Calculated properties

compound & symmetry & system & theory & result & observed \\
\hline
GaCuTiGe & P4/nmm & - & r2SCAN+rVV10 & calculated density 7.18 g/cc; E$_{hull}$ (compound itself excluded from the hull) 105 meV atom⁻¹; cohesive energy E$_c$ 4.34 eV per atom; DOS at E$_F$ 0.47 per eV per atom & - \\
Ba2Pd2Ge & Fdd2 & - & r2SCAN & calculated density 7.08 g/cc; E$_{hull}$ (compound itself excluded from the hull) 19 meV atom⁻¹; cohesive energy E$_c$ 3.94 eV per atom; DOS at E$_F$ 0.07 per eV per atom & - \\
Pb$_2$KCsF$_6$ & I$\bar{4}$2m & - & r2SCAN & calculated density 5.55 g/cc; cohesive energy E$_c$ 3.92 eV per atom & - \\
Zn$_4$Sm$_3$Li$_9$ & P4/mmm & - & PBEsol & calculated density 3.92 g/cc; DOS at E$_F$ 0.66 per eV per atom & - \\
sulfuric acid & C2/c & - & r2SCAN+D4 & calculated density 2.20 g/cc; E$_{hull}$ (compound itself excluded from the hull) -32 meV atom⁻¹ & - \\
SrHCl & P4/nmm & - & r2SCAN+rVV10 & calculated density 3.57 g/cc; E$_{hull}$ (compound itself excluded from the hull) -55 meV atom⁻¹; cohesive energy E$_c$ 3.75 eV per atom & density 3.48 g/cm³ (PbClF type, 298 K) \\
vacancy-ordered layered perovskite cesium bismuth bromide & - & - & PBE & calculated density 4.32 g/cc; E$_{hull}$ (compound itself excluded from the hull) -43 meV atom⁻¹; cohesive energy E$_c$ 2.67 eV per atom & density 4.65 g/cm³ \\
Sr2CoO2Cl2 & I4/mmm & - & PBE & calculated density 4.40 g/cc; E$_{hull}$ (compound itself excluded from the hull) 90 meV atom⁻¹; cohesive energy E$_c$ 4.55 eV per atom; DOS at E$_F$ 0.41 per eV per atom & - \\
PtK$_2$Te & Cmcm & - & r2SCAN+rVV10 & calculated density 5.61 g/cc; E$_{hull}$ (compound itself excluded from the hull) 171 meV atom⁻¹; cohesive energy E$_c$ 3.35 eV per atom & - \\
GdSI & Pmmn & - & r2SCAN+rVV10 & calculated density 5.02 g/cc; E$_{hull}$ (compound itself excluded from the hull) 14 meV atom⁻¹; cohesive energy E$_c$ 4.97 eV per atom & GdSI (hexagonal, P-6): density 4.98 g/cm³ (X-ray density) \\
Sn$_2$Ni$_2$Ce & I4/mmm & - & r2SCAN & calculated density 8.05 g/cc; E$_{hull}$ (compound itself excluded from the hull) 62 meV atom⁻¹; cohesive energy E$_c$ 4.44 eV per atom; DOS at E$_F$ 0.82 per eV per atom & - \\
PdNa$_2$C$_2$ & Pnnm & - & r2SCAN & calculated density 3.22 g/cc; E$_{hull}$ (compound itself excluded from the hull) 37 meV atom⁻¹; cohesive energy E$_c$ 4.31 eV per atom & - \\
FeOCl·H$_2$O & Aem2 & - & r2SCAN+rVV10 & calculated density 2.35 g/cc; cohesive energy E$_c$ 3.97 eV per atom & - \\
CoTa$_8$Te & Cmcm & - & r2SCAN+rVV10 & calculated density 14.84 g/cc; E$_{hull}$ (compound itself excluded from the hull) 83 meV atom⁻¹; cohesive energy E$_c$ 7.47 eV per atom; DOS at E$_F$ 0.87 per eV per atom & - \\
CuPbCs$_2$Cl$_6$ & Fm$\bar{3}$m & - & r2SCAN+rVV10 & calculated density 4.41 g/cc; E$_{hull}$ (compound itself excluded from the hull) 14 meV atom⁻¹; cohesive energy E$_c$ 3.31 eV per atom; DOS at E$_F$ 0.17 per eV per atom & - \\
Cu$_3$BrCl$_2$ & Cmc2$_1$ & - & r2SCAN+rVV10 & calculated density 4.75 g/cc; E$_{hull}$ (compound itself excluded from the hull) 20 meV atom⁻¹; cohesive energy E$_c$ 3.24 eV per atom & - \\
Os$_2$SrSb$_2$ & I4/mmm & nonmagnetic calculation & r2SCAN & calculated density 10.38 g/cc; cohesive energy E$_c$ 4.73 eV per atom; DOS at E$_F$ 0.32 per eV per atom & - \\
N$_2$IO$_6$Br & C2 & - & r2SCAN+D4 & calculated density 2.92 g/cc; E$_{hull}$ (compound itself excluded from the hull) 46 meV atom⁻¹ & - \\
Co$_3$YSi & P4mm & nonmagnetic calculation & r2SCAN & calculated density 6.91 g/cc; cohesive energy E$_c$ 4.78 eV per atom; DOS at E$_F$ 1.34 per eV per atom & - \\
Ac2PbSb4 & P-4m2 & - & r2SCAN+rVV10 & calculated density 7.81 g/cc; cohesive energy E$_c$ 3.96 eV per atom; DOS at E$_F$ 0.397 per eV per atom & - \\
Li$_2$KBP$_2$ & I4/mmm & - & PBE & calculated density 1.68 g/cc; E$_{hull}$ (compound itself excluded from the hull) 63 meV atom⁻¹; cohesive energy E$_c$ 3.37 eV per atom & - \\
Ni$_3$BaAs$_3$ & Pm$\bar{3}$n & - & r2SCAN & calculated density 6.51 g/cc; cohesive energy E$_c$ 4.08 eV per atom; DOS at E$_F$ 0.71 per eV per atom & - \\
AgGaSe2 & P-4m2 & - & r2SCAN+rVV10 & calculated density 5.70 g/cc; E$_{hull}$ (compound itself excluded from the hull) 35 meV atom⁻¹; cohesive energy E$_c$ 3.38 eV per atom & AgGaSe2 (I-42d): cohesive energy 3.651 eV per atom (mass spectrometry); AgGaSe2 (chalcopyrite, I-42d): density 5.84 g/cm³ (X-ray) \\
V2O5 & Cc & - & r2SCAN & calculated density 4.08 g/cc; E$_{hull}$ (compound itself excluded from the hull) 61 meV atom⁻¹; cohesive energy E$_c$ 5.78 eV per atom & V2O5 (Pmmn): density 3.357 g/cm³, cohesive energy 5.6292 eV per atom (0 K) \\